Calculated properties

[HSE06] RhMgLiF6 in P42nm: calculated band gap = 4.53 eV
[HSE06] Pu2URb2Se6 in C2/m: calculated band gap = 1.82 eV
[HSE06] LiCsCl2 in C2/c: calculated band gap = 6.67 eV
[HSE06] C14H12CoN2O10 in P-1: calculated band gap = 2.74 eV
[HSE06] InSmRb2I6 in R3 (remark: 4f levels left out): calculated band gap = 3.05 eV
[GW (G₀W₀@r²SCAN)] Fe2Sr2OS2F2 in I4/mmm: calculated band gap = 1.42 eV
[HSE06] ReTlKBr6 in P-31c: calculated band gap = 2.69 eV
[HSE06] K5CuO5C in Aem2: calculated band gap = 2.63 eV
[HSE06] KLiRuBr6 in P312: calculated band gap = 1.57 eV
[HSE06] TaCrTe4 in C2/m: calculated band gap = 0.00 eV
[HSE06] CuCsS3 in C2/c: calculated band gap = 1.89 eV
[r2SCAN] ZnTa5 in P4/mmm: calculated band gap = 0.00 eV
[r2SCAN] Ca2Ni5Ga4 in Fmmm: calculated band gap = 0.00 eV
[HSE06] Cd3Zn2TeSe4 in Imm2: calculated band gap = 1.27 eV
[HSE06] CaTi3O(PO4)3 in P21/m: calculated band gap = 2.25 eV
[r2SCAN] Rh3Y7 in P63mc: calculated band gap = 0.00 eV; vs lab value: band gap = 0 eV (hP20 (Fe3Th7 type), a metal, no gap)